First-principles data

Compound	Space group	Functional	Mass density [g/cc]	Energy relative to competing phases [meV/atom]	Atomisation energy per atom [eV per atom]	measured
W2InLiO8	C2/c	r2SCAN	7.41	-37	5.84	density = 7.42 g/cm³ (X-ray density, X-ray diffraction)